DFT results

Crystal & Symmetry & Functional & Remark & Result \\
\hline
PrScTeO6 & P-31c & DFT-r2SCAN & - & distance to the next valence band 0.04 eV \\
La2Rh3GeSi4 & P-4m2 & DFT-r2SCAN & - & electrons per atom (filled shells, Ge 4s) 1.3; band centre from the Fermi level (filled shells, Ge 4s) -9.00 eV; electrons per atom (filled shells, Ge 4p) 2.7; band centre from the Fermi level (filled shells, Ge 4p) -4.45 eV; electrons per atom (filled shells, Si 3p) 2.7; band centre from the Fermi level (filled shells, Si 3p) -3.51 eV \\
Ba3Au4In4 & Immm & DFT-r2SCAN & - & width of hyperbolic range 0.00 eV; mean interband ε2 from 800 to 2500 nm 36 \\
Ac4NiAl3O12 & I4/mmm & r2SCAN+U & - & sizes of spin moments (with spin-orbit coupling, Ni) 1.06 μB \\
YAu2Al4Si & P4/nmm & DFT-r2SCAN & - & states at the Fermi level per eV per atom of its element (Y 4d) 0.32; states at the Fermi level per eV per atom of its element (Au 5d) 0.032; states at the Fermi level per eV per atom of its element (Al 3p) 0.15; states at the Fermi level per eV per atom of its element (Si 3p) 0.18 \\
Bi3Te4 & C2/m & r2SCAN+rVV10 & - & plasma frequency 2.74 eV; rms Fermi velocity 5.39 ×10⁵ m/s; resistivity times mean free path 37.3 ×10⁻¹⁶ Ω m²; lowest plasma frequency 1.32 eV; highest plasma frequency 3.51 eV; resistivity times mean free path along best axis 24.3 ×10⁻¹⁶ Ω m² \\
Cs2PbCdBr6 & Fm-3m & DFT-HSE06 & - & computed band gap 2.61 eV \\
AuInS2 & Pccm & r2SCAN+rVV10 & - & elastic constant (C44) 11.4 GPa; elastic constant (C55) 9.9 GPa; elastic constant (C66) 22.7 GPa \\
CuNiFe2Cr8S16 & R3m & DFT-r2SCAN & - & site moments (Cu) -0.11 μB; site moments (Ni) -1.10 μB \\
KPSeS2 & Immm & r2SCAN+rVV10 & - & hole mass (along a) 0.67 m_e; hole mass (along c) 1.2 m_e; hole mass (along b) 3.3 m_e \\
RaBe2P2 & I4/mmm & DFT-r2SCAN & - & computed band gap 0.70 eV \\
TiSnO4 & I41md & DFT-r2SCAN & - & bulk over shear modulus 2.12; longitudinal sound speed 7.94 km/s; transverse sound speed 4.27 km/s; mean sound speed 4.77 km/s; Debye temperature 633 K; minimum lattice thermal conductivity 1.8 W/(m K) \\
CeP2Se6 & P42/m & r2SCAN+rVV10 & - & electron mass (along c) 14 m_e \\
C22H14O3 & P-1 & r2SCAN+rVV10 & - & distance to the next valence band 0.00 eV \\
C7H3N2O6Rb & C2/c & r2SCAN+rVV10 & elastically unstable & elastic constant (C11) 19.6 GPa; elastic constant (C12) 7.4 GPa; elastic constant (C13) 12.8 GPa; elastic constant (C22) 44.7 GPa; elastic constant (C23) 16.9 GPa; elastic constant (C33) 25.3 GPa \\
Sc3PdGe3 & C2/m & DFT-r2SCAN & - & elastic constant (C46) 5.4 GPa \\